Calculations on the reaction Mo(CO)5* + H2 → Mo(CO)5(H2) (which leaves the surface) on wurtzite CoO(0001) with 5.7 bridging OH per nm² (a model of cobalt's native oxide), carrying the product of Mo(CO)6 → Mo(CO)5* + CO (1.40 nm² cell) with r²SCAN+rVV10 yield a Mo-H distance at the transition state (a bond that the reaction forms) of 2.46 Å, a Mo-O distance at the transition state (a bond that the reaction breaks) of 3.01 Å, a lower bound on the transition state's imaginary frequency of 230 cm-1 and a zero-point correction to the transition-state energy (relative to the separated reactants) of 0.09 eV.